First-principles data

Crystal	Case	Theory	Remark	Result
bixbyite Dy2O3	Ti-on-Dy substitution, Wyckoff 8a site with 6 O neighbours, mean distance 2.28 Å, under the most favourable growth conditions, Δμ_Ti = -0.62 eV and Δμ_Dy = -1.96 eV relative to the elemental phases	r2SCAN with HSE06 band edges	the guest's 4f shell is frozen; not checked against measurements	formation energy at the VBM for charge state +1 -3.32 eV; formation energy at the VBM for charge state 0 0.63 eV; formation energy at the VBM for charge state -1 5.88 eV; formation energy (EF = Eg/2) -0.59 eV
sphalerite SeZn	Si-on-Se substitution, under the most favourable growth conditions for the dopant, Δμ_Si = 0 eV and Δμ_Se = -1.7 eV relative to the elemental phases	r2SCAN with HSE06 band edges	not checked against measurements	formation energy at the VBM for charge state +3 1.59 eV; formation energy at the VBM for charge state +2 1.78 eV; formation energy at the VBM for charge state +1 2.12 eV; formation energy at the VBM for charge state 0 2.61 eV; formation energy at the VBM for charge state -2 5.73 eV